Simulation summary

r²SCAN+rVV10 with HSE06 band edges gives Pnma SrTa2O6(001) on Fd-3m Si(110) an E_v(SrTa2O6) - E_v(Si) of -4.07 eV and an E_c(SrTa2O6) - E_c(Si) of -0.386 eV.
r²SCAN+rVV10 with HSE06 band edges predicts that the tetragonal ZrSiO4(110)/tetragonal SnO2(101) heterointerface has an E_v(ZrSiO4) - E_v(SnO2) of -0.172 eV and an E_c(ZrSiO4) - E_c(SnO2) of 3.46 eV.
r²SCAN+rVV10 with HSE06 band edges gives the orthorhombic InSbS3(001)/tetragonal SrTiN2(001) heterointerface an E_v(InSbS3) - E_v(SrTiN2) of -1.91 eV and an E_c(InSbS3) - E_c(SrTiN2) of -1.67 eV.
r²SCAN+rVV10 with HSE06 band edges predicts that I41/amd ThCl4(001) on Pna21 CdP2(100) has an E_v(ThCl4) - E_v(CdP2) of -3.30 eV and an E_c(ThCl4) - E_c(CdP2) of -0.340 eV.
r²SCAN+rVV10 with HSE06 band edges gives the rhombohedral Sb2Te3(0001)/hexagonal WSe2(0001) heterointerface an E_v(Sb2Te3) - E_v(WSe2) of 0.261 eV and an E_c(Sb2Te3) - E_c(WSe2) of -0.943 eV.
r²SCAN+rVV10 with HSE06 band edges predicts that F-43m GaSb(110) on Ia-3d Y3Al5O12(110) has an E_v(GaSb) - E_v(Y3Al5O12) of 3.99 eV and an E_c(GaSb) - E_c(Y3Al5O12) of -1.64 eV.
r²SCAN+rVV10 with HSE06 band edges gives Fm-3m PbSe(100) on R-3m Sb2Te3(0001), fit 2 an E_v(PbSe) - E_v(Sb2Te3) of 0.256 eV and an E_c(PbSe) - E_c(Sb2Te3) of 0.355 eV.
r²SCAN+rVV10 with HSE06 band edges gives the monoclinic AsS2(100)/orthorhombic Ta3N5(001) heterointerface an E_v(AsS2) - E_v(Ta3N5) of -0.0753 eV and an E_c(AsS2) - E_c(Ta3N5) of -0.259 eV.